Q: What does HSE give for V<sub>Cl</sub><sup>0</sup> (site 3 of 6) in Li<sub>2</sub>AgMnCl<sub>6</sub> (space group P1) (periodic cell with 30 atoms)?
A: The calculated largest energy gap near the Fermi level is 2.311 eV, the calculated HOMO-LUMO gap is 0.195 eV, the total magnetization of the cell is 13 μB and the largest local magnetic moment (spin contribution) is 4.542 μB.

Q: What does r²SCAN give for the (110) surface plane of Mg<sub>4</sub>In<sub>2</sub>N (space group I4<sub>1</sub>/amd) (4.6 Å thick)?
A: The E<sub>surf</sub> is 0.97 J m⁻².

Task: estimate the DFT-LDA result for V<sub>N</sub><sup>0</sup> in NbMo<sub>3</sub>C<sub>2</sub>N<sub>2</sub> (space group P-6m2) (32-atom supercell, referenced to the pure elements) (remark: doubtful: it includes the strain energy of another functional's geometry).
Answer: defect formation energy 3.84 eV

Task: estimate the TM result for a neutral H interstitial in Cu2GeTe3 (space group Cc) (36-atom cell).
Answer: near-Fermi-level density of states (DOS, window half-width ≈ 0.4 eV) 0.267 states/eV per atom